Calculated properties

BiSnIn$_2$Pd [P3m1] by optB88-vdW => density of states within about 0.2 eV of the Fermi level 0.492 states/eV per atom
Sc$_3$BrCl$_2$I$_6$ [Cm] by rVV10 => volume 40.5 Å³/atom
NbTaSiC$_3$ [P3m1], on the lattice of TaCrSiC3 by HSE06 hybrid DFT => calculated band gap 0.00 eV
GaKPH [P3m1] by DFT (PBEsol) (remark: without LO-TO splitting) => highest zone-center phonon 1574 cm-1